DFT results

With r2SCAN+SOC, we obtain for the Cd2HgSeTe2(010) surface (Cmc2_1, orthorhombic) (film 11.7 angstroms in thickness) (remark: doubtful: it includes the strain energy of another functional's geometry) a surface energy of 0.2 J/m².
With DFT (r2SCAN), we obtain for the MgTl2Cl4(010) surface (C2/m, monoclinic) (film 9.5 angstroms in thickness) a surface energy of 0.2 J/m².
Calculations on the (11-20) surface of CoNi4Cu3 (P3m1) (6.2 Å film) with hybrid DFT (HSE06) (remark: doubtful: it includes the strain energy of another functional's geometry) yield a surface energy of 1.6 J/m².
With HSE12, we obtain for the Pd3In(10-10) surface (P6_3/mmc, hexagonal) (film 9.8 angstroms in thickness) (remark: doubtful: it includes the strain energy of another functional's geometry) a surface energy of 1.2 J/m².
Calculations on the La2Pd6P(0001) surface (R-3m, rhombohedral) (film 17.0 angstroms in thickness) with OFR2 (remark: doubtful: it includes the strain energy of another functional's geometry) yield a surface energy of 1.1 J/m².
Calculations on the TiAlN2(11-20) surface (R-3m, rhombohedral) (film 8.7 angstroms in thickness) with DFT-PBEsol yield a surface energy of 3.1 J/m².
With PET-MAD-S 1.6 (machine-learned potential), we obtain for the TiRh2(010) surface (Pnma, orthorhombic) (film 8.2 angstroms in thickness) a surface energy of 2.4 J/m².
Calculations on the ZnSi2O5(001) surface (Cmcm, orthorhombic) (film 9.7 angstroms in thickness) with DFT (r2SCAN) yield a surface energy of 0.7 J/m².
Calculations on the ScTa2Ru(010) surface (Immm, orthorhombic) (film 9.0 angstroms in thickness) with DFT (LDA) (remark: doubtful: it includes the strain energy of another functional's geometry) yield a surface energy of 2.5 J/m².
With DFT (r2SCAN), we obtain for the SrNiCu2(10-10) surface (R-3m, rhombohedral) (film 5.9 angstroms in thickness) a surface energy of 1.4 J/m².
With DFT-PBEsol, we obtain for the Mg3Pd2In(110) surface (P4/mmm, tetragonal) (film 6.6 angstroms in thickness) a surface energy of 1.1 J/m².
With DFT (r2SCAN), we obtain for the (101) surface of Hg2SiS4 (I-42m) (15.1 Å film) a surface energy of 0.2 J/m².
With MACE-MPA-0 (machine-learned potential), we obtain for the TaV5C4(100) surface (C2/m, monoclinic) (film 6.1 angstroms in thickness) a surface energy of 2.3 J/m².
Calculations on the GdPd2Si(100) surface (Pnma, orthorhombic) (film 3.7 angstroms in thickness) with DFT-PBEsol yield a surface energy of 1.6 J/m².
Calculations on the HfPd4Au4(001) surface (I4/mmm, tetragonal) (film 3.9 angstroms in thickness) with DFT (r2SCAN) yield a surface energy of 1.5 J/m².
Calculations on the Pd4Au3In2(100) surface (C2/m, monoclinic) (film 8.3 angstroms in thickness) with WC (remark: doubtful: it includes the strain energy of another functional's geometry) yield a surface energy of 1.4 J/m².
Calculations on the K2NaNbO4(100) surface (I-4, tetragonal) (film 14.3 angstroms in thickness) with DFT-PBEsol yield a surface energy of 0.4 J/m².
With DFT (r2SCAN), we obtain for the ordered Sc0.75Ga0.25N(010) surface (C2/m, monoclinic) (film 6.2 angstroms in thickness) a surface energy of 2.4 J/m².
Calculations on the (100) surface of SrMgPtGa2 (Imm2) (6.5 Å film) with r2SCAN+SOC (remark: doubtful: it includes the strain energy of another functional's geometry) yield a surface energy of 1.0 J/m².
With r2SCAN+SOC, we obtain for the YRhGa(010) surface (Pnma, orthorhombic) (film 6.4 angstroms in thickness) (remark: doubtful: it includes the strain energy of another functional's geometry) a surface energy of 1.4 J/m².
With DFT (LDA), we obtain for the Ca4PbTe5(110) surface (I4/mmm, tetragonal) (film 9.5 angstroms in thickness) (remark: doubtful: it includes the strain energy of another functional's geometry) a surface energy of 0.4 J/m².
With HSEsol, we obtain for the (101) surface of Pd5AgZn4 (P4/mmm) (11.4 Å film) (remark: doubtful: it includes the strain energy of another functional's geometry) a surface energy of 1.7 J/m².
Calculations on the (001) surface of Ta2MoGe2Si4 (C2) (6.6 Å film) with DFT (r2SCAN) yield a surface energy of 2.1 J/m².
With DFT (LDA), we obtain for the CoCu2Al8(001) surface (C2/m, monoclinic) (film 14.9 angstroms in thickness) (remark: doubtful: it includes the strain energy of another functional's geometry) a surface energy of 1.3 J/m².